DFT results

With harmonic transition-state theory on optB88-vdW//rev-vdW-DF2, we obtain for the reaction Mo(CH2CHCH2)Cp(CO)2* → Mo(CH2CHCH2)(CO)2* + (Cp)* on Mo(110) precovered with 4.6 NH per nm² (lateral cell area: 1.75 nm²) (remark: the same calculation in rev-vdW-DF2 missed its lab check on clean surfaces' barriers; a lower path may have been missed; only an estimate, as no saddle converged; may be too fast, as any rise to the separated fragments isn't counted; DFT didn't follow the whole path) a log10 k$_{fwd}$ (s⁻¹) at 200 °C of -8.9, a log10 k$_{fwd}$ (s⁻¹) at 300 °C of -5.1, a log10 k$_{fwd}$ (s⁻¹) at 400 °C of -2.4 and a base-10 logarithm of the reaction probability per incident gas molecule at 300 °C, if not blocked by the layer of 0.0.
With harmonic transition-state theory on RPBE//rev-vdW-DF2, we obtain for loss of one H atom from adsorbed CH$_3$C(CH$_2$)NCCH$_2$ to the surface, forming CH$_3$C(CH)NCCH$_2$* and H*, on Si-terminated CoSi$_2$(111) a log10 k$_{fwd}$ (s⁻¹) at 200 °C of 5.1, a log10 k$_{fwd}$ (s⁻¹) at 300 °C of 6.4, a log10 k$_{fwd}$ (s⁻¹) at 400 °C of 7.3, a log10(k$_{rev}$/s⁻¹) at 300 °C, per site at unit coverages of 7.7 and a log₁₀ of the surface reaction probability per collision from the gas phase at 300 °C of -3.0.
Calculations on the reaction CH* → C* + H* on Ir(111) with harmonic transition-state theory on optB88-vdW//rev-vdW-DF2 (remark: the same calculation in rev-vdW-DF2 missed its lab check on barriers) yield a log10 k$_{fwd}$ (s⁻¹) at 200 °C of 1.9, a log10 k$_{fwd}$ (s⁻¹) at 300 °C of 3.9, a log10 k$_{fwd}$ (s⁻¹) at 400 °C of 5.3 and a log10(k$_{rev}$/s⁻¹) at 300 °C, per site at unit coverages of 7.4.
With harmonic transition-state theory on RPBE//rev-vdW-DF2, we obtain for the reaction SiCl2I2* → SiCl2I* + I* on Si-terminated C54-TiSi2(111) (remark: the reactant is unbound in this method, so this means little) a log10 k$_{fwd}$ (s⁻¹) at 200 °C of 10.0, a log10 k$_{fwd}$ (s⁻¹) at 300 °C of 10.4 and a log10 k$_{fwd}$ (s⁻¹) at 400 °C of 10.8.
Calculations on the reaction CH3C(C)C(CH2)(CH3)O* + O* → CH3C(C)C(CH)(CH3)O* + OH* on Ru(0001) with harmonic transition-state theory on optB88-vdW//rev-vdW-DF2 (remark: the same calculation in rev-vdW-DF2 missed its lab check on barriers) yield a log10 of the forward rate constant in site⁻¹ s⁻¹ at 200 °C and unit coverages of -3.3, a log10 of the forward rate constant in site⁻¹ s⁻¹ at 300 °C and unit coverages of -0.5, a log10 of the forward rate constant in site⁻¹ s⁻¹ at 400 °C and unit coverages of 1.6 and a log10(k$_{rev}$/s⁻¹) at 300 °C, per site at unit coverages of 4.7.
With harmonic transition-state theory on rev-vdW-DF2, we obtain for dissociation of adsorbed Al(CH$_3$)$_2$Cl$_2$ into adsorbed Al(CH$_3$)$_2$Cl and an adsorbed Cl atom on Al-terminated γ-TiAl(110) (remark: this method missed its lab check on barriers; no saddle was found on the path) a log10 k$_{fwd}$ (s⁻¹) at 200 °C of 6.3, a log10 k$_{fwd}$ (s⁻¹) at 300 °C of 7.3, a log10 k$_{fwd}$ (s⁻¹) at 400 °C of 8.0 and a log10(k$_{rev}$/s⁻¹) at 300 °C, per site at unit coverages of 7.6.
Calculations on the reaction Al(MeCp)Cl* → Al(MeCp)* + Cl* on Al/Sc-terminated Al3Sc(111) with harmonic transition-state theory on RPBE//rev-vdW-DF2 yield a log10 k$_{fwd}$ (s⁻¹) at 200 °C of 13.0, a log10 k$_{fwd}$ (s⁻¹) at 300 °C of 13.1, a log10 k$_{fwd}$ (s⁻¹) at 400 °C of 13.1 and a log10(k$_{rev}$/s⁻¹) at 300 °C, per site at unit coverages of 9.3.
With harmonic transition-state theory on r2SCAN+rVV10//rev-vdW-DF2, we obtain for the elementary step Ta(NH)Cl$_4$* → Ta(HCl)NCl$_3$* on the N termination of ε-TaN(10-11) (remark: the same calculation in rev-vdW-DF2 missed its lab check on barriers; a bond is so stretched that an adsorbate may be little more than its pieces; the barrier may be too low, as DFT didn't follow the whole path; the barrier may be far too high, as the path may not begin at the reactant's lowest pose) a log10 k$_{fwd}$ (s⁻¹) at 200 °C of -15.4, a log10 k$_{fwd}$ (s⁻¹) at 300 °C of -10.4 and a log10 k$_{fwd}$ (s⁻¹) at 400 °C of -6.8.
With harmonic transition-state theory on rev-vdW-DF2, we obtain for the reaction Rh(C2H4)2(Cp)* → Rh(cyclo[CCHCHCHCH])(C2H4)2* + H* on Rh(111) precovered with 3.8 NH per nm² (lateral cell area: 1.57 nm²) (remark: this method missed its lab check on clean surfaces' barriers; may be too fast, as any rise to the separated fragments isn't counted) a log10 k$_{fwd}$ (s⁻¹) at 200 °C of 7.6, a log10 k$_{fwd}$ (s⁻¹) at 300 °C of 8.5 and a log10 k$_{fwd}$ (s⁻¹) at 400 °C of 9.2.
With harmonic transition-state theory on RPBE//rev-vdW-DF2, we obtain for SiFCH$_3$* → CH$_3$* + SiF* on Ni-terminated δ-Ni$_2$Si(100) (b < a < c) a log10 k$_{fwd}$ (s⁻¹) at 200 °C of 7.1, a log10 k$_{fwd}$ (s⁻¹) at 300 °C of 8.2, a log10 k$_{fwd}$ (s⁻¹) at 400 °C of 8.9 and a log10(k$_{rev}$/s⁻¹) at 300 °C, per site at unit coverages of 8.7.
Calculations on dissociation of adsorbed HI into adsorbed H and adsorbed I on Si-terminated RhSi(011) with the MnP structure (b < a < c setting) with harmonic transition-state theory on RPBE//rev-vdW-DF2 (remark: the saddle is mainly another motion than the bond's breaking) yield a log10 k$_{fwd}$ (s⁻¹) at 200 °C of 13.0, a log10 k$_{fwd}$ (s⁻¹) at 300 °C of 13.0, a log10 k$_{fwd}$ (s⁻¹) at 400 °C of 13.0, a log10(k$_{rev}$/s⁻¹) at 300 °C, per site at unit coverages of 3.7 and a log₁₀ of the surface reaction probability per collision from the gas phase at 300 °C of -2.7.
With harmonic transition-state theory on RPBE//rev-vdW-DF2, we obtain for loss of one H atom from adsorbed CH$_3$NH to the surface, forming CH$_2$NH* and H*, on Si-terminated NiSi$_2$(111) a log10 k$_{fwd}$ (s⁻¹) at 200 °C of 1.1, a log10 k$_{fwd}$ (s⁻¹) at 300 °C of 3.0, a log10 k$_{fwd}$ (s⁻¹) at 400 °C of 4.3 and a log10(k$_{rev}$/s⁻¹) at 300 °C, per site at unit coverages of 9.8.
With harmonic transition-state theory on r2SCAN+rVV10//rev-vdW-DF2, we obtain for Mo(CO)3* → Mo(CO)2* + CO* on the Si-terminated (10-11) surface of hexagonal MoSi2 (remark: the same calculation in rev-vdW-DF2 missed its lab check on barriers; no saddle, and the path may rise further) a log10 k$_{fwd}$ (s⁻¹) at 200 °C of 8.0, a log10 k$_{fwd}$ (s⁻¹) at 300 °C of 8.9 and a log10 k$_{fwd}$ (s⁻¹) at 400 °C of 9.6.
Calculations on loss of one O atom from adsorbed MoOCl$_3$ to the surface, forming MoCl$_3$* and O*, on Si-terminated Mo$_3$Si(110) with harmonic transition-state theory on optB88-vdW//rev-vdW-DF2 (remark: the same calculation in rev-vdW-DF2 missed its lab check on barriers; the barrier may be too low, as DFT didn't follow the whole path) yield a log10 k$_{fwd}$ (s⁻¹) at 200 °C of 6.7, a log10 k$_{fwd}$ (s⁻¹) at 300 °C of 7.9, a log10 k$_{fwd}$ (s⁻¹) at 400 °C of 8.7, a log10(k$_{rev}$/s⁻¹) at 300 °C, per site at unit coverages of 6.0 and a log₁₀ of the surface reaction probability per collision from the gas phase at 300 °C of 0.0.
Calculations on the reaction Al(CH2CHCH2)(N(CH3)2)* → Al(N(CH3)2)* + CH2CHCH2* on Al/Ni-terminated NiAl(110) with harmonic transition-state theory on RPBE//rev-vdW-DF2 yield a log10 k$_{fwd}$ (s⁻¹) at 200 °C of 4.3, a log10 k$_{fwd}$ (s⁻¹) at 300 °C of 5.8, a log10 k$_{fwd}$ (s⁻¹) at 400 °C of 6.9 and a log10(k$_{rev}$/s⁻¹) at 300 °C, per site at unit coverages of 8.0.
With harmonic transition-state theory on optB88-vdW//rev-vdW-DF2, we obtain for the reaction Co(Cp)* → Co(cyclo[CCHCHCHCH])* + H* on Co/Si-terminated CoSi(100) (remark: the same calculation in rev-vdW-DF2 missed its lab check on barriers) a log10 k$_{fwd}$ (s⁻¹) at 200 °C of 3.6, a log10 k$_{fwd}$ (s⁻¹) at 300 °C of 5.1, a log10 k$_{fwd}$ (s⁻¹) at 400 °C of 6.2 and a log10(k$_{rev}$/s⁻¹) at 300 °C, per site at unit coverages of 10.6.